Simulation summary

Within r2SCAN+U, Y2MnCrO6 (space group P21/c) is found to have an elastic tensor component C11 of 298 GPa, an elastic tensor component C12 of 133 GPa, an elastic tensor component C13 of 153 GPa, an elastic tensor component C22 of 298 GPa, an elastic tensor component C23 of 137 GPa and an elastic tensor component C33 of 292 GPa. YAg₂CuF₈ (space group P1̄, triclinic) was studied in r2SCAN, where its elastic tensor component C24 equals 3.8 GPa, its elastic tensor component C25 equals 1.2 GPa, its elastic tensor component C26 equals -10.7 GPa, its elastic tensor component C34 equals -5.7 GPa, its elastic tensor component C35 equals 0.5 GPa and its elastic tensor component C36 equals -1.4 GPa.